DFT results

r2SCAN predicts that a neutral Al-site vacancy (V<sub>Al</sub>) in tetragonal NbAuAl<sub>2</sub> in No. 123 (32-atom cell) has a DOS within ~0.4 eV of E<sub>F</sub> of 0.388 states/eV per atom.
SCAN+rVV10 gives a neutral N-site vacancy (V<sub>N</sub>) (site 2 of 8) in triclinic HfTa<sub>2</sub>Nb<sub>5</sub>N<sub>8</sub> in No. 1 (32-atom cell) a DOS within ~0.4 eV of E<sub>F</sub> of 0.263 states/eV per atom.